compound, functional, remark, result
single Hf adatom on a free-standing pristine 1T-PtSe2 monolayer, HSE06+rVV10 on r2SCAN+rVV10 geometries, not checked against measurements; may not be converged, barrier to pass through the sheet from where it lands 1.63 eV
"one Na atom on free-standing graphene with a single C vacancy, at 2% biaxial tension", HSE06+rVV10 on r2SCAN+rVV10 geometries, not checked against measurements; the saddle is unconfirmed; assumes that the spin changes freely, barrier to pass through the sheet from where it lands 5.07 eV
one Au adatom on free-standing monolayer h-BN with a four-atom hole (one N and its three neighbours) whose 6 rim atoms each carry one H, HSE06+rVV10 on r2SCAN+rVV10 geometries, not checked against measurements, barrier to pass through the sheet from where it lands 1.24 eV
single Al atom on freestanding pristine monolayer NbS2 in the 1H phase, r2SCAN+rVV10 on rev-vdW-DF2 geometries, "not checked against measurements; noisy, as this method makes the sheet falsely magnetic", barrier to pass through the sheet from where it lands 3.16 eV
one Mn atom on a free-standing octahedral (1T) SnS2 monolayer missing one S atom from the upper face and a nearest S atom from the lower face, rev-vdW-DF2 on r2SCAN+rVV10 geometries, not checked against measurements, barrier to pass through the sheet from where it lands 1.61 eV
"one Al atom on free-standing pristine monolayer 1H-WSe2, at 4% biaxial tension", RPBE on r2SCAN+rVV10 geometries, not checked against measurements, barrier to pass through the sheet from where it lands 1.67 eV; barrier to pass through the sheet from its deepest site 1.34 eV
isolated Pd atom on suspended pristine graphene, rev-vdW-DF2 on r2SCAN+rVV10 geometries, not checked against measurements, barrier to pass through the sheet from where it lands 9.86 eV
one P atom on free-standing monolayer h-BN with a single B vacancy, r2SCAN+rVV10, "r2SCAN+rVV10 missed the one such barrier measured; only between two bound sites, not for getting free; leaving the opening costs more", barrier to pass through the sheet from where it lands 4.25 eV
one Fe atom on suspended single-layer 1H-WSe2 with a pair of neighbouring V_Se in the upper face, HSE06+rVV10 on r2SCAN+rVV10 geometries, not checked against measurements, barrier to pass through the sheet from where it lands (from above) 3.33 eV; barrier to pass through the sheet from where it lands (from below) 1.15 eV
isolated In atom on free-standing monolayer 1H-MoS2 with one ring bounded by three vacant S columns, rev-vdW-DF2 on r2SCAN+rVV10 geometries, not checked against measurements, barrier to pass through the sheet from where it lands 2.34 eV; barrier to pass through the sheet from its deepest site 2.42 eV
one Zn atom on free-standing monolayer h-BN with a four-atom hole (one B and its three neighbours), RPBE on r2SCAN+rVV10 geometries, not checked against measurements, barrier to pass through the sheet from where it lands 2.49 eV
single Cu adatom on a free-standing pristine 1T-TiS2 monolayer, r2SCAN+rVV10, not checked against measurements, barrier to pass through the sheet from where it lands 2.10 eV
one Ru atom on free-standing monolayer 1H-MoSe2 with one Se vacancy in the upper face, RPBE on r2SCAN+rVV10 geometries, "not checked against measurements; from below, a trap on the path costs more to leave; assumes that the spin changes freely", barrier to pass through the sheet from where it lands (from above) 2.74 eV; barrier to pass through the sheet from where it lands (from below) 0.65 eV
one Fe atom on free-standing pristine monolayer 1T-PtSe2, RPBE on r2SCAN+rVV10 geometries, not checked against measurements; may not be converged; a trap on the path costs more to leave, barrier to pass through the sheet from where it lands 0.13 eV
one lead atom on free-standing monolayer 1H-WS2 with one tungsten vacancy, HSE06+rVV10 on r2SCAN+rVV10 geometries, not checked against measurements; leaving the opening costs more, barrier to pass through the sheet from where it lands 1.43 eV
one Zr atom on free-standing graphene with a 21.8° tilt boundary of pentagons and heptagons, HSE06+rVV10 on r2SCAN+rVV10 geometries, not checked against measurements, barrier to pass through the sheet from where it lands 5.74 eV
one Cs atom on a free-standing trigonal-prismatic (1H) MoS2 monolayer with two adjacent S top-bottom pairs missing, RPBE on r2SCAN+rVV10 geometries, not checked against measurements, barrier to pass through the sheet from where it lands 6.51 eV
one K atom on a free-standing octahedral (1T) SnS2 monolayer missing one S atom from the upper face and a nearest S atom from the lower face, rev-vdW-DF2 on r2SCAN+rVV10 geometries, "not checked against measurements; the highest hop lies on one face, not in the crossing", barrier to pass through the sheet from where it lands 1.32 eV
isolated Cr atom on free-standing monolayer 1H-MoS2 with one ring bounded by three vacant S columns, RPBE on r2SCAN+rVV10 geometries, not checked against measurements; assumes that the spin changes freely; leaving the opening costs more, barrier to pass through the sheet from where it lands 1.29 eV
"one Sb atom on free-standing monolayer h-BN with a 21.8° tilt boundary of pentagons and heptagons, with B-B bonds", HSE06+rVV10 on r2SCAN+rVV10 geometries, not checked against measurements, barrier to pass through the sheet from where it lands (from above) 6.28 eV; barrier to pass through the sheet from where it lands (from below) 6.28 eV
isolated B atom on a suspended pristine bilayer of hexagonal SiO2, HSE06-D3(BJ) on r2SCAN+rVV10 geometries, "r2SCAN+rVV10 missed the one such barrier measured; partly strain, at r2SCAN+rVV10's lattice constant", barrier to pass through the sheet from where it lands 0.23 eV; energy relative to the free atom (at the transition state for passing through) 0.01 eV; barrier to pass through the sheet from its deepest site 0.38 eV
lone Ga atom on free-standing graphene with a divacancy edge-decorated by one H per rim atom (4 rim atoms), HSE06+rVV10 on r2SCAN+rVV10 geometries, not checked against measurements, barrier to pass through the sheet from where it lands 2.08 eV
single Cu atom on freestanding GaSe monolayer with one Se vacancy in the top Se layer, rev-vdW-DF2 on r2SCAN+rVV10 geometries, "not checked against measurements; a trap on the path costs more to leave; from below, a trap on the path costs more to leave; leaving the opening costs more", barrier to pass through the sheet from where it lands (from above) 1.14 eV; barrier to pass through the sheet from where it lands (from below) 0.07 eV
one Pt atom on a suspended graphene membrane with two adjacent carbon atoms missing, RPBE on r2SCAN+rVV10 geometries, not checked against measurements; leaving the opening costs more, barrier to pass through the sheet from where it lands 0.22 eV
single Sn adatom on a free-standing pristine 1T-HfS2 monolayer, HSE06+rVV10 on r2SCAN+rVV10 geometries, not checked against measurements; assumes that the spin changes freely, barrier to pass through the sheet from where it lands 4.15 eV
"lone Rh atom on a free-standing 1H-MoS2 sheet, one layer thick, with Re substituting for one Mo", HSE06+rVV10 on r2SCAN+rVV10 geometries, not checked against measurements, barrier to pass through the sheet from where it lands 3.88 eV
one nickel atom on free-standing monolayer 1H-WS2 with one tungsten vacancy, HSE06+rVV10 on r2SCAN+rVV10 geometries, not checked against measurements; leaving the opening costs more, barrier to pass through the sheet from where it lands 0.06 eV
one Ir atom on free-standing monolayer 1H-WSe2 with a vacancy of one W and three of its Se neighbours (cut from the upper face), r2SCAN+rVV10, not checked against measurements; leaving the opening costs more, barrier to pass through the sheet from where it lands (from above) 0.12 eV; barrier to pass through the sheet from where it lands (from below) 0.11 eV
one Pd atom on free-standing monolayer 1H-MoS2 with one S vacancy in the upper face, HSE06+rVV10 on r2SCAN+rVV10 geometries, not checked against measurements, barrier to pass through the sheet from where it lands (from above) 5.78 eV; barrier to pass through the sheet from where it lands (from below) 3.74 eV
Cs adatom on free-standing monovacancy graphene (one C atom missing), HSE06+rVV10 on r2SCAN+rVV10 geometries, not checked against measurements, barrier to pass through the sheet from where it lands 11.13 eV
one rhenium atom on free-standing monolayer 1H-WSe2 with one tungsten vacancy, r2SCAN+rVV10, "not checked against measurements; the atom falls into the opening, which then holds it; leaving the opening costs more", barrier to pass through the sheet from where it lands (from above) 0.00 eV; barrier to pass through the sheet from where it lands (from below) 0.00 eV
single Mo adatom on a free-standing h-BN monolayer containing a single B vacancy, RPBE on r2SCAN+rVV10 geometries, not checked against measurements; leaving the opening costs more, barrier to pass through the sheet from where it lands 2.12 eV